compound & symmetry & method & B0 [GPa] \\
\hline
AgAlSe2 & P42/m & SevenNet-0 (machine-learned potential) & 6 \\